Q: What does optB86b-vdW give for ordered Ta0.5Nb0.5As (No. 166) (remark: doubtful: it includes the strain energy of another functional's geometry)?
A: The formation energy is -0.10 eV per atom.

Q: What does revTPSS give for FeRe2CSn (No. 123) (remark: not the ground state)?
A: The formation energy is 0.25 eV per atom.

Task: estimate the DFT-LDA result for SiSn (P63mc).
Answer: formation energy 0.15 eV per atom

Q: What does DFT (PBE) give for In4PAsSb2 (No. 156)?
A: The formation energy is -0.14 eV per atom.